Computed values

complex of one oxygen vacancy and 2 fluorine atoms near the interface of Si₄O₅N₂ on Si(001), in the amorphous Si₄O₅N₂, 1.5 Å away from interface 1 / r2SCAN meta-GGA (remark: one site in one model; not checked against measurements) / binding energy (positive if bound) relative to 2 separate atoms of interstitial F 4.7 Å into the amorphous Si4O5N2 (Fermi level at the VBM of Si): 3.33 eV / binding energy (positive if bound) relative to 2 separate atoms of interstitial F 4.7 Å into the amorphous Si4O5N2 (Fermi level at mid-gap of Si): 2.57 eV / binding energy (positive if bound) relative to 2 separate atoms of interstitial F 4.7 Å into the amorphous Si4O5N2 (Fermi level at the CBM of Si): 1.82 eV